Computed values

| formula | symmetry | system | functional | volume [Å³/atom] |
|---|---|---|---|---|
| Ag₂SiS₃ | Cc | P = 2 GPa | PBEsol | 20 |
| NiC₂N₂SeS | Cm | - | optB88-vdW | 17 |
| Pb₂C | I-4m2 | - | HSE06 | 25 |
| MgHf₃P₄ | Pm-3m | - | HISS | 18 |
| Al₃P₂As | P3m1 | - | WC | 21 |
| ordered PbGe₀.₅Sn₀.₅ | Pmm2 | P = 3 GPa | r²SCAN | 33 |
| ordered Ga₀.₇₅Al₀.₂₅Sb | P3m1 | - | PET-OMAD-S (machine-learned potential) | 29 |
| BiAlF6 | R-3 | - | SevenNet-l3i5 (machine-learned potential) | 15 |
| Ti₂MoRu | Fm-3m | - | LAK | 16 |
| ordered Mg₀.₂₅Hg₀.₅Zn₀.₂₅S | I-42m | - | r²SCAN | 23 |
| CaLaRu₂Sn₂ | P4mm | under biaxial strain of +1.5% in the (001) plane | PBEsol | 24 |
| MoNi₆Al | P4/mmm | - | PBEsol | 11 |